Simulation summary

TiMoSe4, sheet by PET-OMAD-S (machine-learned potential) -> ΔEf -0.82 eV/atom
Cd2Hg6S7Se (Cm) by Stillinger-Weber (force field) -> lowest optical phonon frequency at Γ (imaginary shown as negative) 39.41 cm⁻¹